First-principles data

According to r2SCAN+rVV10, YPt<sub>3</sub> (111) [Pm-3m] with a Sm (0001) [P6<sub>3</sub>/mmc] overlayer has an interfacial work of separation of 3.49 J m⁻², a minimum distance across the interface d<sub>min</sub> of 2.67 angstrom and a ΔΦ (Sm relative to YPt<sub>3</sub>) of -1.12 eV. At the r2SCAN+rVV10 level, La<sub>2</sub>Si<sub>2</sub>O<sub>7</sub> (011) [P2<sub>1</sub>/c] with a LaAlO<sub>3</sub> (110) [Pm-3m] overlayer shows an interfacial work of separation of 1.12 J m⁻², a minimum distance across the interface d<sub>min</sub> of 2.31 angstrom and a dipole-induced potential shift at the interface of 0.48 eV. According to r2SCAN+rVV10, P63/mmc Ti(10-10) on R-3c ScBO3(10-14) (remark: this method failed a lab check: work of separation) has an interfacial work of separation of 1.88 J m⁻². At the r2SCAN+rVV10 level, R-3m Ti8C5(0001) on P63/mmc MgMoN2(0001) (remark: this method failed a lab check: work of separation) shows an interfacial work of separation of 2.27 J m⁻².